At the r2SCAN level, Cd3SSeTe (space group Cc) shows a calculated smallest direct gap of 1.136 eV.
According to HSE06, the (100) surface of Ba2SrCl6 (space group Immm) (10.1 Å film) has a calculated smallest direct gap of 5.941 eV.
According to TASK, AlGa2P3(010) (space group Cc) (11.6 Å thick layer) has a calculated smallest direct gap of 2.544 eV.
At the HSE06 level, RbY2TlS4 (space group P-6m2) shows a calculated smallest direct gap of 3.689 eV.
At the HSE06+D3(BJ) level, Sn4TiS5Se5 (space group Cm) shows a calculated smallest direct gap of 1.250 eV and a hole mass (harmonic mean over directions) of 0.471 m_e.
At the vdW-DF-C09 level, PtCs2F6(110) (space group Fm-3m) (6.3 Å thick layer) shows a calculated smallest direct gap of 2.778 eV.
According to HSE06+D3, a two-dimensional crystal of Bi2Sb4SeTe8 (space group Cm) (2-layer) has a calculated smallest direct gap of 0.834 eV.
According to LDA, Y3LaS6(010) (space group P21/m) (7.9 Å thick layer) has a calculated smallest direct gap of 1.899 eV.